Calculated properties

| Compound | Space group | Case | Method | Remark | Result |
|---|---|---|---|---|---|
| an O vacancy with added S near the interface of HfO2/SiO2 on Si(001) | - | 0.1 Å into the amorphous SiO2 from interface 1, the upper (001) face of Si against SiO2 | HSE06 | one site in one model; the defect moves or rebonds away from this site; this method missed its lab check | isotropic Si-29 hyperfine coupling constant of the atom with the largest spin density, charge state +1 -553.6 MHz |
| clean ZrN(100) surface | - | ordered monolayer of the carboxylic acid C13H26O2 (R-COOH → RCOO* + ½ H2, R = dodecyl), 4.77 molecules per nm², 1 per cell | r2SCAN+rVV10 on rev-vdW-DF2 geometries | this kind of calculation missed its lab check; such changes were mostly too negative | work function difference (coated minus uncoated) 0.26 eV |
| amorphous In-Zn mixed oxide with a molar In-to-Zn ratio of 1:5 | - | Zn atom (bonded to 4 O; 2.92 Å from the defect) at an O vacancy (charge +2; the missing O was bonded to 2 In and 2 Zn; nearest metals Zn at 2.3 Å, Zn at 2.4 Å, In at 2.4 Å, In at 2.7 Å and Zn at 2.9 Å) | r²SCAN | not checked against measurements; a learned potential made the glass; without the cell's charged background, about 0.2 eV higher per unit of positive charge; with the core hole its sign may differ | initial-state Zn 1s core-level binding energy shift relative to the Zn average in the defect-free film 0.09 eV; initial-state Zn 1s core-level binding energy shift relative to the same atom in the defect-free structure 0.15 eV |
| the reaction NbBr5* → NbBr4* + Br* on Si-terminated NbSi2(10-12) precovered with 5.2 I per nm² | - | 1.53 nm² cell | harmonic transition-state theory on RPBE//rev-vdW-DF2 | an adsorbed state may be short-lived; the saddle has no imaginary mode on a rigid slab; the surface itself rearranges; the layer rearranges into a higher form than its reference, and a lower one may exist; may be too fast, as any rise to the separated fragments isn't counted; the reactant is unbound in this method, so this means little | log₁₀ of the forward rate constant kf (s⁻¹) at 200 °C -21.0; log₁₀ of the forward rate constant kf (s⁻¹) at 300 °C -15.5; log₁₀ of the forward rate constant kf (s⁻¹) at 400 °C -11.7 |
| reactant complex of the gas-phase ligand exchange AlH(CH3)2 + Al(N(CH3)2)3 → Al(N(CH3)2)(CH3)2 + AlH(N(CH3)2)2 | - | singlet | PBE0-D3(BJ)//ωB97X-D3(BJ) | not checked against measurements | enthalpy change from the free reactants at 298 K -150.7 kJ/mol |
| shorted FeCAP made of (001)-oriented Pca21 Hf0.5Zr0.5O2 and (100)-oriented, oxygen-terminated IrO2 electrodes | - | 8 cation planes thick, ordered alloy, rutile IrO2 strained to fit the film, abrupt single-domain model, polarization counted from cubic fluorite, with 1/2 O removed for each outermost cation at its top interface, polarized away from the top interface | RPBE on r2SCAN+rVV10 geometries | not checked against measurements; the reference film became distorted at an interface | top-interface CBO shift from the stoichiometric-interface value -1.09 eV |
| gaseous Fe(PF3)3 | - | name: tris(trifluorophosphine)iron | binary-encounter-Bethe (BEB) theory on G0W0 levels//ωB97X-D3(BJ) | not checked against measurements | Maxwellian EII rate coefficient at kT_e = 2 eV 4.2e-16 m³/s; Maxwellian EII rate coefficient at kT_e = 3 eV 2.9e-15 m³/s; Maxwellian EII rate coefficient at kT_e = 5 eV 1.9e-14 m³/s; Maxwellian EII rate coefficient at kT_e = 10 eV 1.1e-13 m³/s |
| H3PO4-induced splitting of Si(OSiH3)2(OH)-OSiH3 (SiO2 model cluster) at its Si–O bond with H3O⁺ as co-reactant under aqueous conditions | - | 3 further explicit waters, etchant at 1 mol/L, its parts already together, associative path | ωB97M-V/SMD//B3LYP-D4 | this method missed its lab check | electronic energy of TS3 (Si-O bond cleavage) relative to the separated reactants -14.4 kJ/mol |
| gas-phase ligand-exchange reaction WH2Br3 + AlH3 → WH3Br2 + AlH2Br | - | - | r2SCAN-D4//ωB97X-D3(BJ) | not checked against measurements; the saddle lies below the separated products; strong spin-orbit coupling is left out | enthalpy of activation at 298 K (doublet pathway, from separated reactants) -110.8 kJ/mol |
| bare monoclinic ZrO2(-111) | - | ordered monolayer of the phosphonic acid C11H26NO3P (R-PO(OH)2 → RPO3H* + H*, R = 11-aminoundecyl, H* on a surface anion), 4.51 molecules per nm², 2 per cell | optB88-vdW on rev-vdW-DF2 geometries | this kind of calculation missed its lab check; such changes were mostly too negative; a proton has passed between the heads, so the equation gives their average form | work function change upon coating (vacuum level shift, no band bending) -1.20 eV |
| SiO2/4H-SiC structure with polar interfaces | - | Si dangling bond (backed by three C) with N in place of the Si (charge +1; spin moment 1 μB; 1.2 Å into the 4H-SiC from the interface at the Si face (0001) of 4H-SiC; nearest its centre are N at 0.0 Å, C at 1.5 Å and C at 1.5 Å) in a stack | PBEsol on HSE06 geometries | atoms' shifts narrowly missed their lab check; one small model of the interface | defect-induced chemical shift of the carbon 1s binding energy (initial state, one atom, 3rd highest value among 3 environments at 1.5 Å from the defect centre) 2.20 eV; defect-induced C 1s XPS binding energy shift in the initial-state approximation for an atom located 1.5 Å from the center of the defect, ranked 2nd of the 3 types there in descending order of value 2.34 eV; initial-state C 1s BE shift due to the defect for the atom with the highest of 3 distinct values 1.5 Å from its center 2.43 eV; defect-induced initial-state Si 2p CLS of a single atom at 2.7 Å from the centre of the defect 0.50 eV; defect-induced ΔEB(Si 2p) (initial state, averaged over 2 atoms 2.8 Å from the defect center) 0.59 eV; defect-induced initial-state Si 2p CLS of a single atom at 2.9 Å from the centre of the defect 0.53 eV |
| HfO2, tetragonal, S.G. P42/nmc, cation sites 6.25% La and 3.12% W | - | stress-free, one quasi-random Hf29La2WO64 cell | r²SCAN | the same calculation in r2SCAN+rVV10 missed its lab check; the tetragonal cell is distorted, and is tetragonal only on average | ⟨ε^S⟩, static relative permittivity 44.1; smallest principal component of the clamped static dielectric tensor 21.5; intermediate principal low-frequency dielectric constant at constant strain, ionic plus electronic 46.6; largest eigenvalue of the static dielectric tensor at fixed strain 64.3 |
| K at an Ti site in a-Ti42C17N41 | - | mean over sites | r²SCAN | not checked against measurements; a learned potential made the glass; some hops differ from the host atom's; only 1 site gave a value; sites were chosen for an easy hop of the host's atom | dopant–vacancy pair binding energy, adjacent Ti vacancy, positive if attractive 0.98 eV |
| orthorhombic rhodium silicide (RhSi) | Pnma, #62 | Li at an interstitial site (Li_i) | r²SCAN | not checked against measurements | E_sol(Li) vs. bulk Li 0.95 eV |
| amorphous mixed oxide of indium, gallium and zinc in the atomic proportions 2:1:2 | - | O atom (of a hydroxyl; neighbours Ga at 1.96 Å (which has 5 O), In at 2.26 Å (6 O), In at 2.26 Å (6 O); H at 1.004 Å; 1.0 Å from the defect) at interstitial H (charge +1; as a hydroxyl; nearest metals Ga at 2.5 Å, Ga at 2.5 Å, Zn at 2.6 Å, In at 2.7 Å and In at 2.7 Å), 1 eV broadening, energy scale calibrated to ZnO's measured peak | r2SCAN with a full core hole | such values missed their lab check; a learned potential made the glass; includes a lasting rearrangement of the glass | leading-edge position of the O K-edge XAS at σ_abs = 0.25 Mb 533.59 eV; centroid energy of the O K-edge absorption spectrum between 528 and 548 eV 539.57 eV; O K-edge XAS peak position (1st of 2 peaks) 535.2 eV; absorption peak position E_peak at the O K edge (peak 2 of 2) 539.4 eV |
| monoclinic ZrO2(010) between TiN(001) electrodes with 5.5 more O per nm² | - | N atom (bonded to 5 Ti at 2.05 to 2.12 Å; 2.2 Å from the defect's centre; 4.3 Å into the electrode from the electrode's other outer plane) at a Ti vacancy (4.3 Å into the electrode from the electrode's outer plane) in a stack | PBEsol ΔSCF on r2SCAN geometries | atoms' shifts narrowly missed their lab check; one small model of the interface | N 1s CEBE (zero at EF, scale calibrated to one measured line) 396.84 eV; N 1s XPS chemical shift from the mean line of the electrode interior in the defect-free stack -0.56 eV; initial-state component of the N 1s binding-energy shift, referenced to the average peak position inside the electrode in the defect-free structure -0.51 eV; ΔEB(N 1s), final-state component, with zero at the mean line inside the electrode of the defect-free stack -0.05 eV |
| O_i near the interfaces of ZrO2 with a SiO2 interlayer on Si(001) | - | 2.3 Å into the amorphous SiO2 from interface 3, the second interface of SiO2 with ZrO2, bonded to 1 O + 1 Si at charge 0 | TASK | one site in one model; shallow levels aren't counted | stable defect charge state q from VBM to CBM of Si 0.00 e |
| 4H-CSi | - | defect pair of an O atom occupying a C lattice site and a Ga atom occupying a Si lattice site (O_C–Ga_Si), 4H polytype, charge +1, on the Si site with 4 C at 1.89 to 1.90 Å and the C site with 4 Si at 1.88 to 1.90 Å, atom: O with 3 Si at 1.91 Å and 1 Ga at 2.30 Å, part of the defect | r²SCAN | - | O Bader charge q (ground state) -1.65 e |
| second transition state in the aqueous oxidation of the Si-H bond of Si(OSiH3)2(SiH3)-H (a cluster model of silicon's native oxide) by H2O2 with F⁻ | - | 3 further explicit waters, etchant at 1 mol/L, its parts already together, multistep oxidation; at this point: H-O forms, Si-H breaks, O-O breaks and H transfer | ωB97M-V/SMD//B3LYP-D4 | - | WBI(Si–H_leaving) 0.57; IAO atomic charge at the Si centre 1.30 e; leaving H atom charge (IAO) -0.21 e |
| gas-phase protolysis ScCp2Cl + HCOOH → Sc(HCOO)CpCl + CpH | - | - | transition-state theory with Eckart tunneling on PW6B95-D3(BJ)//ωB97X-D3(BJ) | the same calculation in ωB97M-V missed its lab check on rates; overstated, as the saddle lies below the reactants | log10 of the bimolecular rate constant in cm³/(molecule·s) at 100 °C (high-pressure limit) -14.1; log10 of the bimolecular rate constant in cm³/(molecule·s) at 200 °C (high-pressure limit) -14.4; log10 of the bimolecular rate constant in cm³/(molecule·s) at 300 °C (high-pressure limit) -14.6; log10 of the bimolecular rate constant in cm³/(molecule·s) at 400 °C (high-pressure limit) -14.6 |
| Si(100)-(2×1):Cl with one Cl on each dimer atom | - | etch step (*Si)2(*SiCl)SiCl + Cl(g) → (*Si)2SiCl2 + *SiCl• (Cl• breaking the Si-Si dimer bond; biaxially strained by -2%), 1.14 nm² cell | r2SCAN+rVV10 | this method missed its lab check on barriers; a barrierless path may exist; its electronic state is in doubt; semilocal DFT tends to lower or remove radicals' barriers; the saddle may be that of another motion | ΔE‡ from an intermediate 0.06 eV; Ea,overall (largest rise from any state to a later one) 0.06 eV |
| hydroxylated m-HfO2(-111) (2.3 terminal OH and 2.3 μ-OH per nm²) | - | band of the skeletal bend at C bonded to two C and N (mixed with the skeletal bend at CH bonded to two C; skeletal bend at Hf bonded to N and six O; the 3rd highest in wavenumber of 3 such; one mode per cell) at the reacting site after the step OH* + aniline → NHPh* + H2O, 1.3 nm² cell | rev-vdW-DF2 | such values missed their lab check in r2SCAN+rVV10; the product may have lower forms | harmonic frequency 478 cm-1 |
| cubic diamond (Fd-3m) with 3.12% substitution of C by Al (dopant density 5.5×10²¹ cm⁻³) | - | periodic array of neutral dopants, at the undoped r2SCAN lattice, no spin-orbit coupling | HSE06 on r2SCAN geometries | not checked against measurements | theoretical energy gap of the pure host crystal 5.296 eV |
| amorphous Al2O3/amorphous SiO2 heterostructure | - | Si atom (bonded to 1 H at 1.48 Å and 4 O at 1.70 to 1.78 Å; bonded to the added H; 4.1 Å into the amorphous SiO2 from the interface) at interstitial H (charge -1; 4.5 Å into the amorphous SiO2 from the interface) in a stack | HSE06 ΔSCF | atoms' shifts narrowly missed their lab check; one small model of the interface; the frozen core made Si's shifts 12% too large in test molecules | defect-induced shift in the Si 2p binding energy of the same atom -2.33 eV |